With DFT-r2SCAN, we obtain for YNiCu3 (Cmcm) a reflectance (450 nm) of 53 %, a reflectance (550 nm) of 55 %, a reflectance (633 nm) of 58 % and a reflectance (650 nm) of 59 %. With DFT-r2SCAN, we obtain for Ca2Cu5Ga5 (Pmmm) a reflectance (450 nm) of 59 %, a reflectance (550 nm) of 59 %, a reflectance (633 nm) of 59 % and a reflectance (650 nm) of 60 %. Calculations on Ti4WAu3 (P4/mmm) with DFT-r2SCAN yield a reflectance (450 nm) of 48 %, a reflectance (550 nm) of 55 %, a reflectance (633 nm) of 55 % and a reflectance (650 nm) of 54 %. With DFT-r2SCAN, we obtain for AgAu6Bi (P4/mmm) a reflectance (450 nm) of 60 %, a reflectance (550 nm) of 67 %, a reflectance (633 nm) of 74 % and a reflectance (650 nm) of 75 %.